First-principles data

With PET-OMat-S (machine-learned potential), we obtain for Ti2NbCN2 [P-3m1] a K0 of 263 GPa.

With DFT (r2SCAN), we obtain for the (1 1 0) surface of villiaumite (NaF) (slab thickness = 11.3 Å) a surface energy of 0.77 J/m².